{"formula": "SbTe", "sg": "P-3m1", "case": "point defect Ta_Sb (site 1 of 3), 1-in-18 replacement", "xc": "rev-vdW-DF2", "remark": "doubtful: the moment doesn't fit the electron count, so bands are partly filled on this k-mesh", "net spin moment of the cell [μB]": 1.886, "largest spin moment on one atom [μB]": 0.876}
{"formula": "Zn2In2S5", "sg": "R3m", "case": "P substituting for S (next to 1 Zn), 1 in 20", "xc": "r²SCAN+D4", "remark": "doubtful: the moment doesn't fit the electron count, so bands are partly filled on this k-mesh", "net spin moment of the cell [μB]": 0.556, "largest spin moment on one atom [μB]": 0.147}
{"formula": "reidite (zirconium(IV) silicate)", "sg": "I41/a", "case": "point defect Mg_Zr, 1-in-8 replacement", "xc": "r2SCAN meta-GGA", "net spin moment of the cell [μB]": 2, "largest spin moment on one atom [μB]": 0.181}
{"formula": "wolframite-type InVO4", "sg": "P2/c", "case": "Te substituting for In, 1 in 4", "xc": "r²SCAN+rVV10", "net spin moment of the cell [μB]": 1, "largest spin moment on one atom [μB]": 0.691}
{"formula": "manganese zinc telluride MnZn3Te4", "sg": "P-42m", "case": "point defect Bi_Te, 1-in-16 replacement", "xc": "r2SCAN meta-GGA", "net spin moment of the cell [μB]": 1, "largest spin moment on one atom [μB]": 4.485}
{"formula": "LiCN4H2O", "case": "point defect B_C in a sheet, 1-in-4 replacement", "xc": "DFT (PBEsol)", "net spin moment of the cell [μB]": 1, "largest spin moment on one atom [μB]": 0.090}
{"formula": "SiC (carborundum)", "sg": "P3m1", "case": "point defect Co_Si (site 4 of 5), 1-in-20 replacement", "xc": "HSE03", "net spin moment of the cell [μB]": 1, "largest spin moment on one atom [μB]": 1.668}
{"formula": "TaTe4 (tantalum tetratelluride)", "sg": "P4/mcc", "case": "vanadium at the tantalum position, 1-in-8 replacement", "xc": "DFT (PBEsol)", "remark": "doubtful: the moment doesn't fit the electron count, so bands are partly filled on this k-mesh", "net spin moment of the cell [μB]": 1.418, "largest spin moment on one atom [μB]": 1.180}
{"formula": "trirutile nickel tantalate", "case": "point defect Ti_Ni, 1-in-4 replacement", "xc": "DFT (PBEsol)", "remark": "doubtful: the moment doesn't fit the electron count, so bands are partly filled on this k-mesh", "net spin moment of the cell [μB]": 4.856, "largest spin moment on one atom [μB]": 1.346}
{"formula": "M-yttrium orthotantalate", "sg": "C2/c", "case": "point defect Sr_Y, 1-in-4 replacement", "xc": "TASK", "net spin moment of the cell [μB]": 0.996, "largest spin moment on one atom [μB]": 0.126}
{"formula": "ZB indium monoarsenide", "case": "point defect Nb_In, 25% Nb doping", "xc": "SCAN", "net spin moment of the cell [μB]": 1.938, "largest spin moment on one atom [μB]": 1.574}
{"formula": "Ba6SSe5", "sg": "C2/m", "case": "point defect P_Se (site 2 of 3), 1-in-15 replacement", "xc": "r²SCAN+D3(BJ)-ATM", "net spin moment of the cell [μB]": 1, "largest spin moment on one atom [μB]": 0.713}